## AsP3 (Cm)
r²SCAN+rVV10 results
shortest contact between layers: 3.70 Å

## Co$_{2}$SeS (P2)
r²SCAN+rVV10 results
shortest contact between layers: 3.59 Å

## CuAsSe$_{2}$ (Pnma)
r²SCAN+rVV10 results
shortest contact between layers: 3.11 Å

## Fe2VTe3 (P21/m)
r²SCAN+rVV10 results
shortest contact between layers: 3.91 Å

## tantalum platinum selenide Ta$_{2}$PtSe$_{7}$ (C2/m)
r²SCAN+rVV10 results
shortest contact between layers: 3.40 Å